## anatase cell of 8 TiO2 units with 2 of its titanium atoms replaced by hafnium, SG C2/m, 1 SQS cell, unstressed, ideal-anatase axes a ≤ b
LDA results
remark: the same calculation in r2SCAN+rVV10 missed its lab check; functionals give different space groups
polar soft-mode frequency ω_SM along a: 116 cm-1
b-axis soft-mode frequency: 53 cm-1
soft phonon frequency for polarization along c: 317 cm-1
fraction of the a-axis ionic permittivity due to the soft mode: 0.53
ratio of the soft-mode dielectric strength to the ionic permittivity along b: 0.10
soft-mode fraction of the ionic dielectric constant along c: 0.55

## amorphous In-Ga-Zn oxide (In:Ga:Zn = 2:1:2), Zn atom (bonded to 4 O; 3.57 Å from the defect) at interstitial H (charge -1; as H on metal; nearest metals Zn at 1.6 Å, In at 2.0 Å, Zn at 2.8 Å, Zn at 3.5 Å and Zn at 3.6 Å)
HSE06 on r2SCAN geometries results
remark: such values missed their lab check; a learned potential made the glass; usually not the lowest form at this charge
⁶⁷Zn quadrupolar coupling constant C_Q: -19.6 MHz

## low-cristobalite SiO2(101) (single-silanol coverage: 4.9 nm⁻²), band of the bend of CH bonded to two C (mixed with the skeletal bend at C bonded to two C and Si; the 6th highest in wavenumber of 7 such; one mode per cell) at the reacting site after the step O-H* + SiPh(OMe)3 → O-SiPh(OMe)2* + MeOH, in-plane cell area of 1.6 nm²
PBEsol results
remark: such values missed their lab check in r2SCAN+rVV10; the product may have lower forms
harmonic frequency: 730 cm-1

## Ir(111)-(2×2) with 0.25 ML of O in fcc sites, C atom (bonded to N and 2 C; C-N 1.36 Å, C-C 1.40 to 1.41 Å) of intact adsorbed benzotriazole, coverage = 0.98/nm2
r2SCAN ΔSCF on r2SCAN+rVV10 geometries results
remark: its lab check passed, but had no case like this
Fermi-referenced C 1s XPS binding energy calibrated to a single measured peak: 285.30 eV